Calculated properties

## amorphous In-Zn mixed oxide with a molar In-to-Zn ratio of 5:1, O atom (bonded to 3 In; 3.37 Å from the defect) at interstitial H (charge -1; as a hydroxyl; nearest metals Zn at 2.4 Å, In at 2.6 Å, In at 2.6 Å, In at 2.7 Å and In at 2.9 Å)
HSE06 on r²SCAN geometries results
remark: such values missed their lab check; a learned potential made the glass; metals trap two of the electrons, and in HSE06 such forms are almost never as stable as charge +1; includes a lasting rearrangement of the glass
¹⁷O QCC (C_Q): 3.78 MHz